Computed values

## gallium nitride (GaN), pair made of substitutional fluorine on the nitrogen site and the gallium vacancy, charge +1, spin 1, about Cs symmetry, nucleus: Ga with 4 N at 1.93 to 1.94 Å, 1.93 Å from the atom with the most spin, mean of 2 alike
r2SCAN on HSE06 geometries results
remark: the ground state is unsure
e²qQ/h for ⁶⁹Ga: 6.03 MHz
Voronoi atomic spin population ρ: -0.002 electrons

## β-gallium(III) oxide in C2/m, monoclinic, pair made of substitutional silicon on the gallium site and an oxygen interstitial, charge 0, spin 1/2, on the Ga site with 4 O at a mean 1.84 Å, about C1 symmetry, nucleus: Ga with 6 O at 1.93 to 2.12 Å, 2.6 Å from the atom with the most spin
r2SCAN on HSE06 geometries results
remark: this charge is never the stable one
e²qQ/h for ⁶⁹Ga: -15.0 MHz
Voronoi atomic spin population ρ: -0.003 electrons